Computed values

AMSET without the carriers' screening of phonons (r2SCAN's bands fitted to HSE06's, with spin-orbit coupling) gives ordered Sn₀.₅Ge₀.₅Te in Cc a p-type Seebeck coefficient S (10¹⁹ cm⁻³, 900 K, AMSET) of 383 uV/K, an intrinsic hole–polar-phonon scattering rate at 900 K of 71.5 per ps, a POP share of the total hole scattering rate at 900 K (pure crystal) of 57 % and an AMSET-predicted p-type electrical conductivity at a carrier density of 10¹⁹ cm⁻³ and T = 900 K of 87 S/cm.
AMSET without the carriers' screening of phonons (r2SCAN's bands fitted to HSE06's, with spin-orbit coupling) predicts that Bi2 S2 Se1 in R3̄m (temperature: 900, bands: hse06, carriers: holes, doping: 19) has a p-type Seebeck coefficient S (10¹⁹ cm⁻³, 900 K, AMSET) of 376 uV/K.
AMSET without the carriers' screening of phonons (r2SCAN's bands fitted to HSE06's, with spin-orbit coupling) predicts that BaPTe3 in P21/c (temperature: 900, bands: hse06, carriers: holes, doping: 19) has a p-type Seebeck coefficient S (10¹⁹ cm⁻³, 900 K, AMSET) of 515 uV/K, an AMSET-calculated p-type power factor maximized over carrier concentration at 900 K of 1.3 μW/(cm K²), a doping-optimised p-type AMSET power factor along the most favourable axis at 900 K of 1.5 μW/(cm K²), an AMSET peak σS² along the most favorable axis divided by σS² along the least favorable axis at equal p-type doping and 900 K of 1.6 and a dimensionless figure of merit at 900 K, optimized over hole concentration, for an assumed phonon thermal conductivity of 0.11.
AMSET without the carriers' screening of phonons (r2SCAN's bands fitted to HSE06's, with spin-orbit coupling) gives the scandium indium telluride Sc₃InTe₆ in R3 (temperature: 900, bands: hse06, carriers: holes, doping: 19) a p-type Seebeck coefficient S (10¹⁹ cm⁻³, 900 K, AMSET) of 256 uV/K, an AMSET-calculated p-type power factor maximized over carrier concentration at 900 K of 11.2 μW/(cm K²), a doping-optimised p-type AMSET power factor along the most favourable axis at 900 K of 11.6 μW/(cm K²), an AMSET peak σS² along the most favorable axis divided by σS² along the least favorable axis at equal p-type doping and 900 K of 1.1 and a dimensionless figure of merit at 900 K, optimized over hole concentration, for an assumed phonon thermal conductivity of 0.58.
AMSET without the carriers' screening of phonons (r2SCAN's bands fitted to HSE06's, with spin-orbit coupling) gives the mercury beryllium telluride HgBe₂Te₃ in Fdd2 (temperature: 900, bands: hse06, carriers: holes, doping: 19) a p-type Seebeck coefficient S (10¹⁹ cm⁻³, 900 K, AMSET) of 394 uV/K, an AMSET-calculated p-type power factor maximized over carrier concentration at 900 K of 11.4 μW/(cm K²), a doping-optimised p-type AMSET power factor along the most favourable axis at 900 K of 14.9 μW/(cm K²), an AMSET peak σS² along the most favorable axis divided by σS² along the least favorable axis at equal p-type doping and 900 K of 2.1 and a dimensionless figure of merit at 900 K, optimized over hole concentration, for an assumed phonon thermal conductivity of 0.70.
AMSET without the carriers' screening of phonons (r2SCAN's bands fitted to HSE06's, with spin-orbit coupling) gives the thorium cobalt antimonide ThCoSb in F4̄3m (temperature: 900, bands: hse06, carriers: holes, doping: 19) a p-type Seebeck coefficient S (10¹⁹ cm⁻³, 900 K, AMSET) of 589 uV/K, an AMSET-calculated p-type power factor maximized over carrier concentration at 900 K of 63.6 μW/(cm K²), a doping-optimised p-type AMSET power factor along the most favourable axis at 900 K of 63.6 μW/(cm K²), an AMSET peak σS² along the most favorable axis divided by σS² along the least favorable axis at equal p-type doping and 900 K of 1.0 and a dimensionless figure of merit at 900 K, optimized over hole concentration, for an assumed phonon thermal conductivity of 2.38.
AMSET without the carriers' screening of phonons (r2SCAN's bands fitted to HSE06's, with spin-orbit coupling) predicts that Ge1 Sb1 Sc1 Te4 in Pnma (temperature: 900, bands: hse06, carriers: holes, doping: 19) has a p-type Seebeck coefficient S (10¹⁹ cm⁻³, 900 K, AMSET) of 216 uV/K, a doping-optimised p-type AMSET power factor along the most favourable axis at 900 K of 24.6 μW/(cm K²) and an AMSET peak σS² along the most favorable axis divided by σS² along the least favorable axis at equal p-type doping and 900 K of 16.0.
AMSET without the carriers' screening of phonons (r2SCAN's bands fitted to HSE06's, with spin-orbit coupling) gives ordered PtSn₀.₅Si₀.₅Se in P2₁ (temperature: 900, bands: hse06, carriers: holes, doping: 19) a p-type Seebeck coefficient S (10¹⁹ cm⁻³, 900 K, AMSET) of 432 uV/K, a doping-optimised p-type AMSET power factor along the most favourable axis at 900 K of 81.9 μW/(cm K²) and an AMSET peak σS² along the most favorable axis divided by σS² along the least favorable axis at equal p-type doping and 900 K of 1.9.